r2SCAN gives Nb2Co5GaB2 [P4/mbm] a formation energy of -0.36 eV per atom.
r2SCAN predicts that TaVGe [P-62m] has a formation energy of -0.43 eV per atom.
r2SCAN predicts that La2Pt4B [P21/m] has a formation energy of -1.06 eV per atom.
r²SCAN+rVV10 gives K4Pu3ZrS8 [R-3m] a formation energy of -1.91 eV per atom.
r2SCAN predicts that CuAg5Zn2 [Amm2] has a formation energy of 0.02 eV per atom.
r2SCAN gives Zr3PtAl3 [Cmcm] a formation energy of -0.71 eV per atom.
r²SCAN+U gives Rb4TlNi3F12 [Im-3m] a formation energy of -2.54 eV per atom.
r2SCAN predicts that Sr2Mg4Zn3Al [P-4m2] has a formation energy of -0.10 eV per atom.